Simulation summary

Stillinger-Weber (force field) gives Cd2ZnS3 (I-4m2) (+3% biaxial strain in the (001) plane) an E$_{strain}$ of 15.23 meV/atom and an average in-plane stress (σ$_{xx}$ + σ$_{yy}$)/2 (tensile > 0) of 3.415 GPa. LDA predicts that monoclinic SbTaS$_4$ (Cm, No. 8) has a V/N of 20.6 Å³ per atom.